crystal & space group & case & theory & remark & largest local magnetic moment (spin contribution) [μ_B] \\
\hline
BaLaNiRuO6 & I-4 & (100) surface, 5.5 Å film & DFT-r2SCAN & doubtful: the run may have ended in a false, metastable or unconverged electronic or spin state & 1.498 \\
CdI2-type VBr2 & - & free-standing 2D crystal, N = 2 layers & HISS & not the ground state & 2.755 \\
Fe & Fm-3m & (111) surface, 9.8 Å thick & DFT-HSE06 & doubtful & 3.040 \\
CaRuO3 & R-3c & - & HSE12 & doubtful & 1.351 \\
CoTeMoO6 & - & free-standing 2D crystal & DFT-r2SCAN & - & 2.650 \\
RuRhCo & P3m1 & Pd atom occupying a Rh lattice site, 1 of 9 replaced & DFT-HSE06 & - & 2.240 \\
Cs8LiNi11S16 & Amm2 & - & r²SCAN+rVV10 & - & 0.264 \\
HfMoO4 & I41/amd & (110) surface, 5.3 Å thick & DFT-HSE06 & - & 1.442 \\